According to WC, Sc2Te3 [C2/c, no. 15] has a density of states N(E) averaged over approximately E_F ± 0.4 eV of 0.122 states/eV per atom.
According to r²SCAN, Ti2Cd [Fmmm, no. 69] has a density of states N(E) averaged over approximately E_F ± 0.4 eV of 0.679 states/eV per atom.